Simulation summary

LuSi (lutetium monosilicide) (space group Cmcm)
functional: RPBE
remark: not checked against measurements
Schottky disorder energy per formula unit, well-separated vacancies: 3.70 eV
formation energy of a well-separated antisite pair: 6.77 eV
formation energy of an Lu Frenkel pair (isolated vacancy and interstitial): 8.56 eV
formation energy of an Si Frenkel pair (isolated vacancy and interstitial): 5.02 eV

SiO2/4H-SiC(1-100) interface with one nearby C atom replaced by Si, at a depth of 0.2 Å in amorphous SiO2 from interface 1, with 1 O and 3 Si nearest neighbors
functional: HISS
remark: one site in one model; one charge is only metastable; the same calculation in HSE06 missed its lab check
0/-1 trap level above the valence band edge of 4H-SiC: 4.17 eV
-1/-2 trap level above the valence band edge of 4H-SiC: 4.62 eV

adjacent V_W + H_ads pair (substitutional vanadium plus adatom) in freestanding 1L-WS2 (2H)
functional: rev-vdW-DF2
remark: the same atoms are lower as another defect; such values missed their lab check
(0/-1) CTL above the VBM: 1.82 eV
(0/-1) CTL below the CBM: 0.04 eV
(0/-1) charge transition level relative to the vacuum level: -4.11 eV

bare TiN(100), reaction SiMe3(NEt2) → C7H18NSi* + H* (by C-H scission, on the surface's metal atoms; SiMe3(NEt2) = (diethylamino)trimethylsilane), 1.16 nm² cell, gas at 10 Pa
functional: transition-state theory on optB88-vdW//r2SCAN+rVV10
remark: r2SCAN+rVV10 missed its lab check on sticking probabilities; with estimated vibrations
Ea(from adsorbed state, 250 °C) in the Arrhenius rate law: 1.64 eV
log10 of the surface reaction rate constant relative to the adsorbed state, k in s⁻¹, T = 250 °C: -2.0
log10 of the reverse rate constant in s⁻¹ at 250 °C: 4.4
log10 of the reactive sticking coefficient at 250 °C: -12.7

pair of neutral Ru and Pt atoms in vacuum, lowest state found, E(AB) − E(A) − E(B)
functional: scalar-relativistic Hartree-Fock
remark: not checked against measurements; lacks spin-orbit coupling, which matters here
interaction energy ΔE_int at 1.8 Å: 6.463 eV
interaction energy ΔE_int at 2 Å: 2.105 eV
interaction energy ΔE_int at 2.2 Å: 0.451 eV

gas-phase abstraction Ru(EtCp)2 + OH → Ru(cyclo[C(CH2CH2)CHCHCHCH])(EtCp) + H2O
functional: r2SCAN-D4//ωB97X-D3(BJ)
remark: the same calculation in ωB97M-V missed its lab check on transition metals' reaction enthalpies
H(products) − H(reactants) at 298 K: -77.3 kJ/mol

one Mo adatom on Mo(110) with substitutional Zn at x = 0.25 in the first atomic layer
functional: transition-state theory on RPBE with r2SCAN+rVV10's prefactor
remark: not checked against measurements; the added element's arrangement is assumed
single-path hopping rate in the most favourable direction at 25 °C: 3.1e-12 s⁻¹
single-path hopping rate in the most favourable direction at 100 °C: 2.1e-07 s⁻¹
single-path hopping rate in the most favourable direction at 250 °C: 0.069 s⁻¹
single-path hopping rate in the most favourable direction at 400 °C: 79 s⁻¹

a-InGaZnO (In:Ga:Zn = 5:1:6), O atom (neighbours Zn at 1.95 Å (which has 5 O), Zn at 2.04 Å (5 O), In at 2.15 Å (5 O), In at 2.27 Å (5 O); 2.74 Å from the defect) at interstitial H (charge -1; as H on metal; nearest metals In at 1.8 Å, Zn at 2.2 Å, Zn at 2.5 Å, Zn at 3.2 Å and In at 3.3 Å)
functional: r2SCAN ΔSCF
remark: not checked against measurements; a learned potential made the glass; usually not the lowest form at this charge; without the cell's charged background, about 0.2 eV higher per unit of positive charge
O 1s BE shift vs. mean O BE of the defect-free film: -0.74 eV

pair of neutral C and Ir atoms in vacuum, lowest-energy electronic solution found, classical scattering integral over the repulsive part of the pair potential, energy as ECM
functional: scalar-relativistic MP2
remark: not checked against measurements
momentum-transfer cross section at 100 eV: 2.52 Å²
momentum-transfer cross section at 300 eV: 1.59 Å²
momentum-transfer cross section at 1000 eV: 0.811 Å²
momentum-transfer cross section at 3000 eV: 0.381 Å²

freestanding 6-cation-layer (100) slab cleaved from bulk C2/m β-Ga2O3, 2×1 slab supercell, top and bottom each binding 4 H2O per 35 Å² cell, (hkl) in the 12.2 × 3.0 × 5.8 Å setting
functional: r2SCAN+rVV10
remark: not checked against measurements
surface relaxation of the metal-layer spacing d_1,2 compared with the bulk crystal (first layer outermost, mean of both surfaces): 0.1 %
surface relaxation of the metal-layer spacing d_2,3 compared with the bulk crystal (first layer outermost, mean of both surfaces): 0.1 %
surface relaxation of the metal-layer spacing d_3,4 compared with the bulk crystal (first layer outermost, mean of both surfaces): -0.1 %

gas-phase reaction BMe2(nPr) → BHMe2 + propene
functional: ωB97M(2)//ωB97M-V
remark: the same calculation in ωB97M-V missed its lab check
ΔH^‡(298 K), single step: 132.0 kJ/mol

amorphous In-Ga-Zn oxide (In:Ga:Zn = 1:1:2), Zn atom (with a share of the trapped electrons; neighbours O at 1.98, 2.00 and 2.12 Å; nearest metal Zn at 2.74 Å; 4.29 Å from the defect) at interstitial H (charge -1; as a hydroxyl; nearest metals Zn at 2.4 Å, Zn at 2.4 Å, Zn at 2.5 Å, Ga at 2.8 Å and In at 3.0 Å)
functional: r²SCAN
remark: not checked against measurements; a learned potential made the glass; it may ionize in a larger cell; metals trap two of the electrons, and in HSE06 such forms are almost never as stable as charge +1; without the cell's charged background, about 0.2 eV higher per unit of positive charge; with the core hole its sign may differ
initial-state Zn 1s core-level shift (CLS) from the mean Zn binding energy in the defect-free film: 0.74 eV
initial-state Zn 1s core-level shift (CLS) from the same atom's binding energy in the pristine structure: 0.58 eV

scission of surface-bound Al(CH3)2I into surface-bound Al(CH3)I and CH3 on Cu(111)
functional: rev-vdW-DF2
remark: this method puts whole depositions too far uphill; a bond is so stretched that an adsorbate may be little more than its pieces
ΔE of reaction with adsorbates at infinite separation: 0.40 eV

interstitial O in amorphous In-Ga-O with an In/Ga atomic ratio of 1/2, where the defect of charge 0 is a peroxide species, first O coordinated to Ga at 1.93 Å and In at 2.58 Å, second to In at 2.09 and 2.22 Å
functional: r²SCAN
remark: a learned potential made the glass; not checked against measurements, and a related check on crystals missed; the RPA puts such levels lower in energy; one site in one model
(0/-2) CTL below the CBM: 0.87 eV

the gas-phase protolysis Ir(C2H4)2Cp + CH3OH → Ir(C2H4)2(CH3O) + CpH
functional: PBE0-D3(BJ)//ωB97X-D3(BJ)
remark: the same calculation in ωB97M-V missed its lab check on transition metals' reaction enthalpies
H(products) − H(reactants) at 298 K: 194.7 kJ/mol

amorphous SiOₓ with x = 1.5 (modelled as Si44O66), reaction Si-O + HF → Si-F + H-O of one molecule with one Si-O bond, at one 1.65 Å bond picked for a low product, with the attacked Si bonded to 2 O and 2 Si, and the leaving O to 2 Si at an angle of 153° to the bond
functional: r2SCAN on r2SCAN+rVV10 geometries
remark: barely checked against measurements; the glass is a bond-switching model; probably about 0.2 eV too low, to judge by coupled cluster on molecules
transition-state energy relative to the gas-phase molecule and pristine glass: 0.62 eV
Ea (from the molecule's lowest state next to the bond): 0.91 eV

amorphous MoO3 slab with a surface OH density of 4.1 per nm², modeling the native oxide on molybdenum, reaction O-H* + Hf(NMe2)4 → O-Hf(NMe2)3* + HNMe2 (Hf(NMe2)4 = tetrakis(dimethylamido)hafnium) at a full inhibitor layer of aniline (bound by aniline + OH* → C6H6N* + H2O; 2.7 per nm²), less one molecule per cell,, 1.46 nm² supercell
functional: rev-vdW-DF2//r2SCAN+rVV10
remark: not checked against measurements; one patch of a glass that a learned potential made
E(adsorbed products) − E(separated reactants): -2.67 eV
reaction energy from the separated reactants to the separated products: -1.80 eV

gas-phase dissociation TiCp → Ti + Cp
functional: B2GP-PLYP-D3(BJ)//ωB97X-D3(BJ)
remark: not checked against measurements; a ground state's spin is unsure
BDE at 0 K: 3.50 eV

Mo_Co in FM Co(0001) (site depth 1.9 Å)
functional: rev-vdW-DF2
height of the molybdenum atom over the uppermost atoms of the pristine surface: -1.92 Å
off-site relaxation distance of molybdenum: 0.02 Å
distance from the molybdenum atom to its nearest cobalt neighbor: 2.47 Å
q_Bader(Mo): 0.64 e
change in the slab's magnetic moment: -5.6 μB
maximal displacement magnitude among host atoms: 0.08 Å

Ru(OH) on Ru(10-11)
functional: r2SCAN+rVV10//rev-vdW-DF2
remark: the same calculation in rev-vdW-DF2 missed its lab check
formation energy with Ru(s), H2O(g) and H2(g) as reference states: -0.21 eV

the gas-phase dissociation Al(SiH3)⁻ → Al⁻ + SiH3
functional: ωB97M-V//ωB97X-D3(BJ)
remark: not checked against measurements
dissociation energy at 0 K: 2.72 eV

TiCl4 on the Si-terminated TiSi2(111) slab (Strukturbericht C54, initial Cl adatom density 10.3 per nm²), surface cell area 1.36 nm²
functional: optB88-vdW//rev-vdW-DF2
remark: the same calculation in rev-vdW-DF2 missed its lab check on clean surfaces; the surface itself rearranges; the layer rearranges into a lower form than its reference; it may split as it lands; may include a further rebuilding of the surface; it binds differently on the clean surface
ΔE_ads relative to the clean surface (positive = weaker adsorption): 0.17 eV

MgHg2 (space group I4/mmm), r2SCAN structure
functional: LAK + Boltzmann transport with a constant mean free path
remark: the same calculation in r2SCAN missed its lab check; a component's sign depends on the scattering that is assumed
low-field Hall coefficient R0 for H ∥ a at T = 295 K: 0.983 ×10⁻¹⁰ m³/C
weak-field ordinary Hall constant at 295 K for a c-axis field (positive if hole-like): -1.90 ×10⁻¹⁰ m³/C
ordinary RH at 295 K (low-field limit, directional average, negative if electron-like): 0.024 ×10⁻¹⁰ m³/C

the aqueous reaction Si(CH3)4 + HF → CH4 + SiF(CH3)3, undissociated molecules at 1 mol/L in pure water, no explicit solvent
functional: DLPNO-CCSD(T)/CBS//B3LYP-D4 plus ωB97M-V/SMD solvation
remark: checked against only a few measurements; the continuum hydrates HF too weakly
ΔG_rxn at 25 °C: -142.3 kJ/mol